{"compound": "alpha-aluminum oxide", "system": "Y substitutional on Al (Y_Al)", "method": "DD-RSH-CAM", "ZPL energy for electron capture by the +1 charge state [eV]": 8.26, "dFC (electron capture, initial charge state +1) [eV]": 1.97, "avg. phonon energy (e⁻ capture at q = +1) [meV]": 75, "lower limit on the Huang–Rhys factor for electron capture by a center of charge +1": 26.1, "classical electron capture barrier for charge state +1 [eV]": 5.03, "emission maximum assuming radiative electron capture by a center of charge +1 [eV]": 6.29}